detailed balance with unit sticking on RPBE//rev-vdW-DF2 predicts that CH3CHNCH3 on the Al-terminated (10-11) surface of Ni2Al3 (remark: the same calculation in rev-vdW-DF2 missed its lab check on binding energies) has a base-10 logarithm of the desorption rate constant in s⁻¹ at 200 °C of 4.5, a base-10 logarithm of the desorption rate constant in s⁻¹ at 300 °C of 6.9 and a base-10 logarithm of the desorption rate constant in s⁻¹ at 400 °C of 8.5.
detailed balance with unit sticking on optB88-vdW//rev-vdW-DF2 gives cyclo[CH2CH2CH2CH2CH2CH2CH2CH2] adsorbed on Pt(111) (remark: the same calculation in rev-vdW-DF2 missed its lab check on binding energies) a base-10 logarithm of the desorption rate constant in s⁻¹ at 200 °C of 6.2, a base-10 logarithm of the desorption rate constant in s⁻¹ at 300 °C of 7.9 and a base-10 logarithm of the desorption rate constant in s⁻¹ at 400 °C of 9.2.
detailed balance with unit sticking on optB88-vdW//rev-vdW-DF2 gives ScCp3 adsorbed on Sc/Si-terminated ScSi(010) (axes c < a < b) (remark: the same calculation in rev-vdW-DF2 missed its lab check on binding energies; an adsorbate's ring lies on the surface, and has nearly left its metal) a base-10 logarithm of the desorption rate constant in s⁻¹ at 200 °C of -4.3, a base-10 logarithm of the desorption rate constant in s⁻¹ at 300 °C of -0.4 and a base-10 logarithm of the desorption rate constant in s⁻¹ at 400 °C of 2.3.
detailed balance with unit sticking on rev-vdW-DF2 gives Al(hfac)(CH3)2 adsorbed on Rh(100) (hfac: hexafluoroacetylacetonate) (remark: this method missed its lab check on binding energies) a base-10 logarithm of the desorption rate constant in s⁻¹ at 200 °C of -8.3, a base-10 logarithm of the desorption rate constant in s⁻¹ at 300 °C of -3.2 and a base-10 logarithm of the desorption rate constant in s⁻¹ at 400 °C of 0.4.
detailed balance with unit sticking on r²SCAN+rVV10//rev-vdW-DF2 gives TiCl3 on the mixed silicon/titanium-terminated Ti5Si3 (0001) surface (remark: the same calculation in rev-vdW-DF2 missed its lab check on binding energies; run without spin, with rev-vdW-DF2's change with spin added; the program warned about an electronic state) a base-10 logarithm of the desorption rate constant in s⁻¹ at 200 °C of -27.6, a base-10 logarithm of the desorption rate constant in s⁻¹ at 300 °C of -19.7 and a base-10 logarithm of the desorption rate constant in s⁻¹ at 400 °C of -14.2.
detailed balance with unit sticking on r²SCAN+rVV10//rev-vdW-DF2 gives AlHCl2 adsorbed on Al/Ru-terminated RuAl(110) (remark: the same calculation in rev-vdW-DF2 missed its lab check on binding energies; some starts fell apart, so it may be short-lived; the slab's lower magnetic state isn't used) a base-10 logarithm of the desorption rate constant in s⁻¹ at 200 °C of -17.8, a base-10 logarithm of the desorption rate constant in s⁻¹ at 300 °C of -11.9 and a base-10 logarithm of the desorption rate constant in s⁻¹ at 400 °C of -7.7.
detailed balance with unit sticking on RPBE//rev-vdW-DF2 predicts that AlH2Br adsorbate on D0₂₃-type ZrAl3(110), Al termination (remark: the same calculation in rev-vdW-DF2 missed its lab check on binding energies) has a base-10 logarithm of the desorption rate constant in s⁻¹ at 200 °C of -0.4, a base-10 logarithm of the desorption rate constant in s⁻¹ at 300 °C of 2.7 and a base-10 logarithm of the desorption rate constant in s⁻¹ at 400 °C of 4.8.
detailed balance with unit sticking on rev-vdW-DF2 gives CH3NCH2 on the Al-terminated (100) surface of NiAl (remark: this method missed its lab check on binding energies) a base-10 logarithm of the desorption rate constant in s⁻¹ at 200 °C of -10.0, a base-10 logarithm of the desorption rate constant in s⁻¹ at 300 °C of -5.2 and a base-10 logarithm of the desorption rate constant in s⁻¹ at 400 °C of -1.8.
detailed balance with unit sticking on optB88-vdW//rev-vdW-DF2 gives CH3CH(CH3)NCHCH3* on Al/Cu-terminated θ-CuAl2(101) (remark: the same calculation in rev-vdW-DF2 missed its lab check on binding energies) a base-10 logarithm of the desorption rate constant in s⁻¹ at 200 °C of 4.3, a base-10 logarithm of the desorption rate constant in s⁻¹ at 300 °C of 6.8 and a base-10 logarithm of the desorption rate constant in s⁻¹ at 400 °C of 8.5.
detailed balance with unit sticking on rev-vdW-DF2 gives Ir(100) with adsorbed CH3CCH (remark: this method missed its lab check on binding energies) a base-10 logarithm of the desorption rate constant in s⁻¹ at 200 °C of -21.0, a base-10 logarithm of the desorption rate constant in s⁻¹ at 300 °C of -14.3 and a base-10 logarithm of the desorption rate constant in s⁻¹ at 400 °C of -9.6.
detailed balance with unit sticking on optB88-vdW//rev-vdW-DF2 gives SiBrI3 on the Si-terminated (110) surface of Mo5Si3 (remark: the same calculation in rev-vdW-DF2 missed its lab check on binding energies) a base-10 logarithm of the desorption rate constant in s⁻¹ at 200 °C of -8.7, a base-10 logarithm of the desorption rate constant in s⁻¹ at 300 °C of -4.2 and a base-10 logarithm of the desorption rate constant in s⁻¹ at 400 °C of -1.0.
detailed balance with unit sticking on r²SCAN+rVV10//rev-vdW-DF2 predicts that Ni(dmap)2 adsorbed on Ni/Si-terminated NiSi(111) (dmap: 1-dimethylamino-2-propoxide) (remark: the same calculation in rev-vdW-DF2 missed its lab check on binding energies; some starts fell apart, so it may be short-lived) has a base-10 logarithm of the desorption rate constant in s⁻¹ at 200 °C of -35.9, a base-10 logarithm of the desorption rate constant in s⁻¹ at 300 °C of -26.6 and a base-10 logarithm of the desorption rate constant in s⁻¹ at 400 °C of -20.1.